Calculated properties

Compound; Space group; System; Method; Result
MgZnZrO4; Imma; at 600 K; r²SCAN; "median mean free path of heat carriers 31 nm; median heat-carrier speed 3.6 km s⁻¹; median lifetime of heat-carrying phonons 7.8 ps"
Mg5CoO6; C2/m; -; r2SCAN+U; "vibrational free energy at 50 K 71 meV atom⁻¹; vibrational free energy at 100 K 71 meV atom⁻¹; vibrational free energy at 200 K 66 meV atom⁻¹; vibrational free energy at 298 K 54 meV atom⁻¹; vibrational free energy at 600 K -16 meV atom⁻¹; vibrational free energy at 1000 K -165 meV atom⁻¹"